Computed values

TiS [P6̄m2, No. 187] by DFT-PBEsol (remark: doubtful: it includes the strain energy of another functional's geometry) => energy relative to the R-3m structure -150.8 meV/atom
ScHO₂ [Cmc2₁, No. 36] by r2SCAN+D3(BJ) => energy relative to the R-3m structure -51.39 meV/atom
ZrCl [F4̄3m, No. 216] by DFT-r2SCAN (remark: doubtful: it includes the strain energy of another functional's geometry) => energy relative to the R-3m structure 1233 meV/atom
GaP [P6₃/mmc, No. 194] by PET-MAD-S 1.6 (machine-learned potential) => energy relative to the R-3m structure 404.6 meV/atom
BiAgS₂ [P4/mmm, No. 123] by RPBE (remark: doubtful: it includes the strain energy of another functional's geometry) => energy relative to the R-3m structure 107.6 meV/atom
SnGe [F-43m] by AM05+SOC (remark: doubtful: it includes the strain energy of another functional's geometry) => energy relative to the R-3m structure -78.07 meV/atom
SiC [P6₃/mmc, No. 194] by DFT (LDA) (remark: doubtful: it includes the strain energy of another functional's geometry) => energy relative to the R-3m structure 81.14 meV/atom
PtTe [P6₃/mmc, No. 194] by optB86b-vdW (remark: doubtful: it includes the strain energy of another functional's geometry) => energy relative to the R-3m structure 141.9 meV/atom
graphite (C) [P63/mmc] by rev-vdW-DF2 => energy relative to the R-3m structure -0.56 meV/atom
CuCl₂ [P4/mmm, No. 123] by DFT (LDA) (remark: doubtful: it includes the strain energy of another functional's geometry) => energy relative to the R-3m structure 180.1 meV/atom
SiSn [Fm3̄m, No. 225] by LDA (VWN) (remark: doubtful: it includes the strain energy of another functional's geometry) => energy relative to the R-3m structure 56.90 meV/atom
ZrHfO₄ [Cmmm, No. 65] by vdW-DF-cx (remark: doubtful: it includes the strain energy of another functional's geometry) => energy relative to the R-3m structure 17.52 meV/atom
HfNbO4 [P21/c] by DFT-r2SCAN => energy relative to the R-3m structure -79.26 meV/atom
MgO [Pm3̄n, No. 223] by rigid-ion Morse (force field) => energy relative to the R-3m structure 206.5 meV/atom
2H-SiGe by PET-OMAD-S (machine-learned potential) => energy relative to the R-3m structure 5.05 meV/atom
Bi₂Se₃ [Immm, No. 71] by DFT-r2SCAN (remark: doubtful: it includes the strain energy of another functional's geometry) => energy relative to the R-3m structure 310.4 meV/atom
PdNi [R-3m], started as CuPt type by DFT (LDA) (remark: doubtful: it includes the strain energy of another functional's geometry) => energy relative to the R-3m structure 7.23 meV/atom
TaHfO₄ [I4₁/a, No. 88] by TPSS (remark: doubtful: it includes the strain energy of another functional's geometry) => energy relative to the R-3m structure 2.07 meV/atom
ZnMgSe₂ [R3m, No. 160] by DFT-r2SCAN (remark: doubtful: it includes the strain energy of another functional's geometry) => energy relative to the R-3m structure -163.8 meV/atom
B2 CoFe [Pm-3m] by DFT-PBEsol (remark: doubtful: it includes the strain energy of another functional's geometry) => energy relative to the R-3m structure -117.3 meV/atom
Mg3ZnO4 [Cmmm] by revPBE+U+D3(BJ)-ATM => energy relative to the R-3m structure -2.24 meV/atom
CuPt-ordered GaInSb₂ by PET-MAD-S 1.6 (machine-learned potential) => energy relative to the R-3m structure -233.6 meV/atom
norsethite MgBaC₂O₆ [R3̄c, No. 167] by DFT (LDA) => energy relative to the R-3m structure -1.37 meV/atom
GaInN₂ [Pna2₁, No. 33] by GFN1-xTB (tight binding) => energy relative to the R-3m structure -259.9 meV/atom